Calculated properties

Mn$_{2}$HfSe$_{4}$ [P4$_{1}$22, tetragonal] by r²SCAN + spin-orbit coupling -> hafnium orbital moment m$_{orb}$ for S ∥ c -0.003 Bohr magnetons, Hf orbital magnetic moment (spin quantization axis along a) -0.003 Bohr magnetons